DFT results

Calculations on cubic InRu2Ta (Fm-3m) with r²SCAN yield a NN Ru–In separation of 2.74 Å and a NN Ru–Ta separation of 2.74 Å. With r²SCAN, we obtain for orthorhombic MgMnSn (Pnma) a partial DOS of Mn 3d states at EF per eV and Mn atom of 0.071, a partial DOS of Sn 5s states at EF per eV and Sn atom of 0.002 and a partial DOS of Sn 5p states at EF per eV and Sn atom of 0.075.